compound  space group  case  method  remark  result
RuF(OH)₄(H₂O)²⁻ ion in water solution  -  octahedral, doublet  ωB97M-V/SMD//B3LYP-D4 with no outer waters  -  intrinsic atomic orbital charge on Ru 1.33 e; intrinsic atomic orbital charge on the F ligand -0.78 e; mean intrinsic atomic orbital charge per hydroxide ligand -0.67 e; intrinsic atomic orbital charge on the water ligand 0.13 e; intrinsic atomic orbital charge on the most positive H 0.428 e; spin population on Ru 0.89
Li₂CuSn  F-43m, #216  r2SCAN structure  PBEsol + Boltzmann transport with a constant relaxation time  the same calculation in r2SCAN missed its lab check on Hall coefficients for a constant mean free path  ordinary weak-field Hall coefficient at 295 K (negative if electron-like) 1.86 ×10⁻¹⁰ m³/C